Calculated properties

When the tungsten impurity atom on the (0001) facet of elemental ruthenium (space group P6₃/mmc) (tungsten replacing a surface-layer ruthenium atom at the foot of a close-packed B step with a triangular microfacet, one solute per 8.1 Å of step, on unreconstructed vicinal (011̄9) with terraces of mean width 10.5 Å separated by alternating A and B steps) is calculated with GGA-PBEsol, the magnetic moment on the W atom is 0.0 μ_B.